DFT results

- clean W(110), reaction Hf(NMe2)4 → Hf(NMe2)3* + NMe2* (Hf(NMe2)4 = tetrakis(dimethylamido)hafnium) at a full inhibitor layer of CF3C2H4SH (bound by CF3C2H4SH → C3H4SF3* + ½ H2; 6.1 per nm²), less one molecule per cell,, 1.48 nm² periodic slab model: optB88-vdW//r2SCAN+rVV10 (remark: not checked against measurements; a surface atom is drawn up, over an unknown barrier; from a constrained structure, not a true saddle; the reference layer relaxed to a lower form) transition-state energy relative to the separated reactants 4.11 eV, surface reaction barrier starting from the adsorbed state 4.93 eV, TS energy on the inhibited surface relative to that on the uninhibited surface, each at its best site 7.07 eV
- clean Ru(0001), reaction Hf(NMe2)4 → C8H23HfN4* + H* (by C-H scission; Hf(NMe2)4 = tetrakis(dimethylamido)hafnium) at a full inhibitor layer of 1,2-ethanedithiol (bound by ethanedithiol → C2H5S2* + ½ H2; 3.2 per nm²), less one molecule per cell,, surface cell area 1.57 nm², p = 10 Pa: transition-state theory on optB88-vdW//r2SCAN+rVV10 (remark: not checked against measurements; with estimated vibrations) lg(k/s⁻¹) for the reaction starting from the adsorbed state, 250 °C 1.1
- methylated amorphous SiO2 (a model of SiOCH), with 2.8 Si-CH3 and 1.4 OH per nm², carrying the product of O-H* + Ru(dmpd)2 → O-Ru(dmpd)* + Hdmpd, reaction Ru(dmpd)* + H2 → RuH* + Hdmpd, 1.45 nm² periodic slab model: HSE06-D3(BJ)//r2SCAN+rVV10 (remark: not checked against measurements; one patch of a glass that a learned potential made; the precursor's own reaction is doubtful; the slab may have a lower form) adsorbed-product state energy with respect to the isolated reactants -0.40 eV, net reaction energy with reactants and products at infinite separation 2.78 eV, overall energy change from isolated reactants to isolated products (with annealing of the surface) 2.42 eV, desorption energy of the gaseous by-product 3.19 eV
- TiN(111), with a full layer of O in the places of the next N, and H on one O in three, reaction Ru(cymene)(chd) → C16H21Ru* + H* (by C-H scission; Ru(cymene)(chd) = (1,3-cyclohexadiene)(p-cymene)ruthenium), 0.93 nm² cell: rev-vdW-DF2//r2SCAN+rVV10 (remark: r2SCAN+rVV10 missed its lab check on barriers; crowded by its periodic images) surface reaction barrier starting from the adsorbed state 2.92 eV, transition-state energy relative to the separated reactants 1.74 eV